First-principles data

monoclinic HfO2(010) sandwiched between TiN(001) electrodes, added Y atom (bonded to 7 O at 2.10 to 2.67 Å and 1 N at 2.87 Å; 2.8 Å into the monoclinic HfO2(010) from the electrode's outer plane) at Y on Hf's site (2.8 Å into the monoclinic HfO2(010) from the electrode's outer plane) in a stack by PBEsol ΔSCF on r2SCAN geometries (remark: atoms' shifts narrowly missed their lab check; one small model of the interface; the stack has a lower, rebuilt form; the oxide's binding energies are probably too high) -> E_B^F(Y 3d, solid) − E_B^V(Y 3d, YF3 gas) -8.29 eV